First-principles data

(100)-oriented ThFe2CSi surface [Cmcm], 7.7 Å thick film / PBEsol / net magnetic moment: 0.26 μB/atom
Y6Fe3Cu [P-3] / PBE / net magnetic moment: 0.10 μB/atom
Cr2TiS4 [C2/m], (001) surface, 5.3 Å film / PBEsol / net magnetic moment: 0.46 μB/atom
FeCo, film with its surfaces parallel to the (110) planes, ~10 Å thick, outermost Co replaced by Mn / WC / net magnetic moment: 2.40 μB/atom
CrSbS3 [P3m1], sheet, 1 layer / rev-vdW-DF2 / net magnetic moment: 0.60 μB/atom
CdMnTe2 [P3m1], (11-20) surface, 9.0 Å film / PBE (remark: not the ground state) / net magnetic moment: 1.25 μB/atom
AuCu, film with its surfaces parallel to the (110) planes, ~10 Å thick, outermost Au replaced by Ti / PBEsol / net magnetic moment: 0.00 μB/atom
MnS2 [Fd-3m] / PBEsol / net magnetic moment: 0.94 μB/atom